An isolated sheet of monoclinic Sb2SSeI2 (Pm) (3 layers) was studied in r²SCAN+D3(BJ) (remark: doubtful), where its ionization potential equals 5.50 eV. Within vdW-DF3-opt1, the monoclinic ZrO2 (010) surface (C2/m) (7.4 Å film) is found to have an ionization potential of 6.44 eV. the monoclinic Hg3Se2Te (010) surface (Cc) (20.0 Å film) was studied in HSE06, where its ionization potential equals 5.46 eV. Within HISS, the rhombohedral RbErO2 (11-20) surface (R-3m) (3.4 Å film) is found to have an ionization potential of 5.28 eV. the monoclinic KICl2 (001) surface (C2/c) (4.3 Å film) was studied in r²SCAN, where its ionization potential equals 6.65 eV. the monoclinic Cd2ZnTe3 (010) surface (Cc) (20.2 Å film) was studied in r²SCAN+D3(BJ)-ATM, where its ionization potential equals 5.49 eV. the rhombohedral RaRhF6 (11-20) surface (R-3m) (3.8 Å film) was studied in r²SCAN, where its ionization potential equals 7.01 eV. The (001) surface of NaScGe2O6 (C2/c) (5.3 Å film) was studied in PBEsol, where its ionization potential equals 6.15 eV. the monoclinic ordered Si0.5Ge0.25Sn0.25 (100) surface (P2/m) (13.3 Å film, hydrogen-capped) was studied in PBEsol, where its ionization potential equals 4.01 eV. the hexagonal AuCoS2 (11-20) surface (P63/mmc) (6.6 Å film) was studied in HSE06, where its ionization potential equals 5.92 eV. Within HISS, the monoclinic K2Li2ThS4 (010) surface (C2/m) (8.2 Å film) is found to have an ionization potential of 5.25 eV. the trigonal TlCdSbCl6 (11-20) surface (P312) (6.8 Å film) was studied in TASK, where its ionization potential equals 7.55 eV. Within BLYP, the trigonal MgBe2P2 (11-20) surface (P-3m1) (9.1 Å film) is found to have an ionization potential of 4.58 eV. Within HSE06, the cubic Fr2NaFeCl6 (110) surface (Fm-3m) (7.3 Å film) is found to have an ionization potential of 7.50 eV. Within LDA, the monoclinic RbK2SnSb3 (010) surface (Cm) (8.6 Å film) is found to have an ionization potential of 3.21 eV. the orthorhombic ErSeO3Cl (010) surface (Pnma) (6.9 Å film) was studied in PBEsol, where its ionization potential equals 6.99 eV. Within EV93, the (11-20) surface of HgSbP (P3m1) (9.6 Å film) is found to have an ionization potential of 3.69 eV. Within PBEsol, the monoclinic In2HfSiO7 (010) surface (Cm) (13.2 Å film) is found to have an ionization potential of 6.87 eV. The (110) surface of BaMgH4 (Cmcm) (7.9 Å film) was studied in r²SCAN+SOC, where its ionization potential equals 3.62 eV. A neutral O vacancy in a sheet of CaOCl (24-atom cell) was studied in PBEsol, where its ionization potential equals 7.43 eV. A (010)-oriented film of Tl2Se5 (about 12 Å thick, with Te for the outermost Se) was studied in r²SCAN, where its ionization potential equals 4.61 eV. the orthorhombic Cs2IrOCl5 (001) surface (Cmcm) (12.9 Å film) was studied in LDA, where its ionization potential equals 5.98 eV. Within r²SCAN, the orthorhombic InGaAlP3 (110) surface (Cmc21) (3.9 Å film) is found to have an ionization potential of 5.92 eV. An isolated sheet of monoclinic ordered MoSe0.5Te1.5 (Cm) (2 layers) was studied in HISS (remark: doubtful), where its ionization potential equals 5.60 eV. A sheet of ThNI (P4/nmm) (2 layers) was studied in r²SCAN+D3(BJ), where its ionization potential equals 6.18 eV. The (100) surface of CsBeF3 (P212121) (9.6 Å film) was studied in r²SCAN, where its ionization potential equals 7.29 eV. A (110)-oriented film of La3CuO6 (about 10 Å thick (on the ordered crystal's own axes)) was studied in r²SCAN, where its ionization potential equals 5.38 eV. Within r²SCAN, the orthorhombic Hf2N2Se (100) surface (Immm) (3.6 Å film) is found to have an ionization potential of 5.26 eV. the cubic SnTe2 (110) surface (Pa-3) (5.3 Å film) was studied in LDA, where its ionization potential equals 4.80 eV. Within N12, the tetragonal Na4InBr5 (100) surface (I4/m) (14.4 Å film) is found to have an ionization potential of 4.10 eV. the rhombohedral InBiSe2 (11-20) surface (R3m) (8.4 Å film) was studied in PBEsol, where its ionization potential equals 4.52 eV. Within r²SCAN+D3(BJ), an isolated sheet of monoclinic TiSn3S8 (P2/m) (2 layers) is found to have an ionization potential of 6.77 eV.